Computed values

reaction Cu(cyclo[CCHCHCHCH])* → Cu* + cyclo[CCHCHCHCH]* on Al-terminated θ-CuAl2(001)
functional: rev-vdW-DF2
remark: the saddle has no imaginary mode on a rigid slab; the surface itself rearranges
dTS(Cu-C), breaking bond: 2.59 Å
net Bader charge of the adsorbate at the transition state: -2.51 e
zero-point energy correction to the forward activation energy: 0.00 eV